{"compound": "Ti-Cr-Rh compound Ti2CrRh", "space_group": "P4/mmm", "system": "(100)-oriented surface", "method": "DFT-r2SCAN", "surface energy σ [J/m2]": 2.50}